First-principles data

[r2SCAN+rVV10 with HSE06 band edges] SrIn2O4(101) [Pnma] with a HoMg(110) [Pm-3m] overlayer (remark: this method failed a lab check: a barrier's change between two metals on one substrate; 4f levels left out): Schottky barrier height for electrons = -0.0655 eV, Schottky barrier height for holes = 3.55 eV
[r2SCAN with HSE06 band edges] Pt/CdZnTe2(110) interface (remark: this method failed a lab check: a barrier's change between two contacts on one III–V crystal; this method failed a lab check: a barrier's change between two nitrides or other such compounds on Si or Ge): Schottky barrier height for electrons = 0.681 eV, Schottky barrier height for holes = 0.795 eV
[r2SCAN+rVV10 with HSE06 band edges] BeS(110) [F-43m] with a Fe2B(101) [I4/mcm] overlayer (remark: this method failed a lab check: a barrier's change between two metals on one substrate): Schottky barrier height for electrons = 1.63 eV, Schottky barrier height for holes = 2.45 eV
[r2SCAN+rVV10 with HSE06 band edges] P6/mmm VB2(10-12) on Fm-3m HfO2(110) (remark: this method failed a lab check: a barrier's change between two metals on one substrate): Schottky barrier height for electrons = 1.66 eV, Schottky barrier height for holes = 3.78 eV
[r2SCAN+rVV10 with HSE06 band edges] V2MoO8(010) [Cmm2] with a CrSb(10-10) [P6_3/mmc] overlayer (remark: this method failed a lab check: a barrier's change between two metals on one substrate): Schottky barrier height for electrons = 0.0109 eV, Schottky barrier height for holes = 1.94 eV
[r2SCAN+rVV10 with HSE06 band edges] 1L TiS3 on a Sb(01-12) electrode (remark: this method failed a lab check: a barrier's change between two contacts, against spectra): Schottky barrier height for electrons = 0.288 eV, Schottky barrier height for holes = 0.827 eV
[r2SCAN+rVV10 with HSE06 band edges] In6WO12(0001) [R-3] with an ErMg(111) [Pm-3m] overlayer (remark: this method failed a lab check: a barrier's change between two metals on one substrate; 4f levels left out): Schottky barrier height for electrons = -0.369 eV, Schottky barrier height for holes = 4.09 eV
[r2SCAN+rVV10 with HSE06 band edges] Ca2Ge(011) [Pnma] with a Rh(110) [Fm-3m] overlayer (remark: this method failed a lab check: a barrier's change between two metals on one substrate): Schottky barrier height for electrons = 0.867 eV, Schottky barrier height for holes = -0.173 eV
[r2SCAN+rVV10 with HSE06 band edges] Ba3GeO(010) [Pnma] with a Ta(100) [Im-3m] overlayer (remark: this method failed a lab check: a barrier's change between two metals on one substrate): Schottky barrier height for electrons = 0.488 eV, Schottky barrier height for holes = 0.0924 eV
[r2SCAN+rVV10 with HSE06 band edges] MgO(100) [Fm-3m] with a V(100) [Im-3m] overlayer (remark: this method failed a lab check: a barrier's change between two metals on one substrate): Schottky barrier height for electrons = 1.64 eV, Schottky barrier height for holes = 5.05 eV
[r2SCAN+rVV10 with HSE06 band edges] P-3m1 TiTe2(0001) on P63/m Sr3GaN3(0001) (remark: this method failed a lab check: a barrier's change between two metals on one substrate): Schottky barrier height for electrons = 0.727 eV, Schottky barrier height for holes = 0.694 eV
[r2SCAN+rVV10 with HSE06 band edges] CdSnAs2(110) [I-42d] with a Cu(110) [Fm-3m] overlayer (remark: this method failed a lab check: a barrier's change between two metals on one substrate): Schottky barrier height for electrons = -0.373 eV, Schottky barrier height for holes = 0.564 eV